First-principles data

formula, system, theory, remark, result
the reaction MoOCl4* + Si(CH3)3* → MoOCl3* + SiCl(CH3)3* on Mo(110), -, harmonic transition-state theory on optB88-vdW//rev-vdW-DF2, "the same calculation in rev-vdW-DF2 missed its lab check on barriers; the barrier may be far too high, as the path may not begin at the reactant's lowest pose; only an estimate, as no saddle converged", "common logarithm of the rate constant of the forward reaction in s⁻¹ per site, at 200 °C and unit coverages -8.5; common logarithm of the rate constant of the forward reaction in s⁻¹ per site, at 300 °C and unit coverages -4.6; common logarithm of the rate constant of the forward reaction in s⁻¹ per site, at 400 °C and unit coverages -1.8; 300 °C reverse rate constant per site at unit coverages, log10(k/s⁻¹) -2.1"
dissociation of adsorbed CH3CHC(O)CHCCC into adsorbed CH2CHC(O)CHCCC and H on Ir(211), -, harmonic transition-state theory on rev-vdW-DF2, this method missed its lab check on barriers, "log10 of the forward rate constant in s⁻¹ at 200 °C 8.1; log10 of the forward rate constant in s⁻¹ at 300 °C 8.9; log10 of the forward rate constant in s⁻¹ at 400 °C 9.4; 300 °C reverse rate constant per site at unit coverages, log10(k/s⁻¹) 4.0"
reaction Ru(CH3C(O)CHC(CH2)O)(acac)2* → Ru(acac)2* + CH3C(O)CHC(CH2)O* on Ru(0001), acac: acetylacetonate, harmonic transition-state theory on RPBE//rev-vdW-DF2, "close to its periodic image, so may depend on the cell's size; the barrier may be too low, as DFT didn't follow the whole path", "log10 of the forward rate constant in s⁻¹ at 200 °C 9.4; log10 of the forward rate constant in s⁻¹ at 300 °C 10.1; log10 of the forward rate constant in s⁻¹ at 400 °C 10.6; 300 °C reverse rate constant per site at unit coverages, log10(k/s⁻¹) 5.2"
the reaction Al(dmap)Cl2* → AlCl2* + dmap* on Al-terminated θ-CuAl2(001), dmap: 1-dimethylamino-2-propoxide, harmonic transition-state theory on r2SCAN+rVV10//rev-vdW-DF2, the same calculation in rev-vdW-DF2 missed its lab check on barriers, "log10 of the forward rate constant in s⁻¹ at 200 °C -5.5; log10 of the forward rate constant in s⁻¹ at 300 °C -2.1; log10 of the forward rate constant in s⁻¹ at 400 °C 0.3; 300 °C reverse rate constant per site at unit coverages, log10(k/s⁻¹) -1.1; log10 of the reaction probability per gas-surface collision at 300 °C -4.1"
dissociation of Mo(HBr)N* into MoN* and HBr* on Mo/N-terminated β-Mo2N(001), -, harmonic transition-state theory on RPBE//rev-vdW-DF2, -, "log10 of the forward rate constant in s⁻¹ at 200 °C 8.6; log10 of the forward rate constant in s⁻¹ at 300 °C 9.3; log10 of the forward rate constant in s⁻¹ at 400 °C 9.8; 300 °C reverse rate constant per site at unit coverages, log10(k/s⁻¹) 12.2"
dissociation of adsorbed CH2 into adsorbed CH and H on Rh(211), -, harmonic transition-state theory on rev-vdW-DF2, this method missed its lab check on barriers, "log10 of the forward rate constant in s⁻¹ at 200 °C 11.4; log10 of the forward rate constant in s⁻¹ at 300 °C 11.6; log10 of the forward rate constant in s⁻¹ at 400 °C 11.8; 300 °C reverse rate constant per site at unit coverages, log10(k/s⁻¹) 6.1"
the reaction iPr-amd* + CH3OH* → HiPr-amd* + CH3O* on Co(0001), "HiPr-amd: N,N'-diisopropylacetamidine, iPr-amd: N,N'-diisopropylacetamidinate", harmonic transition-state theory on r2SCAN+rVV10//rev-vdW-DF2, the same calculation in rev-vdW-DF2 missed its lab check on barriers, "common logarithm of the rate constant of the forward reaction in s⁻¹ per site, at 200 °C and unit coverages 8.5; common logarithm of the rate constant of the forward reaction in s⁻¹ per site, at 300 °C and unit coverages 9.1; common logarithm of the rate constant of the forward reaction in s⁻¹ per site, at 400 °C and unit coverages 9.4; 300 °C reverse rate constant per site at unit coverages, log10(k/s⁻¹) 7.7"
Si3H8* dissociation to SiH3SiH2SiH2* and H* on Mo/Si-terminated t-MoSi2(110), -, harmonic transition-state theory on RPBE//rev-vdW-DF2, an adsorbate has partly split; it probably has a faster way to split, log10 of the forward rate constant in s⁻¹ at 200 °C 4.2; log10 of the forward rate constant in s⁻¹ at 300 °C 5.8; log10 of the forward rate constant in s⁻¹ at 400 °C 7.0